{"formula": "chd adsorbed on Mo(110) precovered with 2.3 (EtCp) per nm²", "case": "1.75 nm² cell, chd: 1,3-cyclohexadiene", "xc": "rev-vdW-DF2", "remark": "this method missed its lab check on clean surfaces; the clean surface's cell may differ in width", "change in adsorption energy relative to the clean surface (positive = weaker binding) [eV]": 1.54}
{"formula": "HCOOH on chd-precovered Ru(0001) (1.9 chd/nm²)", "case": "1.59 nm² cell, chd: 1,3-cyclohexadiene", "xc": "r2SCAN+rVV10//rev-vdW-DF2", "remark": "the same calculation in rev-vdW-DF2 missed its lab check on clean surfaces; the clean surface's cell may differ in width", "change in adsorption energy relative to the clean surface (positive = weaker binding) [eV]": 0.22}
{"formula": "CO-precovered Ir(211) (7.3 CO per nm²) with adsorbed IrF6", "case": "in-plane cell area 1.09 nm²", "xc": "optB88-vdW//rev-vdW-DF2", "remark": "the same calculation in rev-vdW-DF2 missed its lab check on clean surfaces; an adsorbed state may be short-lived; the layer has a lower arrangement that the search missed; it binds differently on the clean surface", "change in adsorption energy relative to the clean surface (positive = weaker binding) [eV]": 0.20}
{"formula": "OH adsorbate on the Rh(211) slab with a pre-existing adlayer of 1.7 Cp rings/nm²", "case": "in-plane cell area 1.78 nm²", "xc": "r2SCAN+rVV10//rev-vdW-DF2", "remark": "the same calculation in rev-vdW-DF2 missed its lab check on clean surfaces; the search may have missed a lower arrangement of the layer; the slab's lower magnetic state isn't used; the clean surface's cell may differ in width", "change in adsorption energy relative to the clean surface (positive = weaker binding) [eV]": 0.04}
{"formula": "MoI4 adsorbed on the Si-terminated Mo3Si(110) surface precovered with 8.9 Si atoms/nm²", "case": "in-plane cell area 1.35 nm²", "xc": "rev-vdW-DF2", "remark": "this method missed its lab check on clean surfaces; it may split as it lands", "change in adsorption energy relative to the clean surface (positive = weaker binding) [eV]": 1.19}
{"formula": "Ni(CH2CHCH2)2 adsorbed on (111)-oriented, Ni/Si-terminated NiSi after prior adsorption of 5.2 CH3 per nm²", "case": "in-plane cell area 1.16 nm²", "xc": "rev-vdW-DF2", "remark": "this method missed its lab check on clean surfaces; it binds differently on the clean surface", "change in adsorption energy relative to the clean surface (positive = weaker binding) [eV]": 2.73}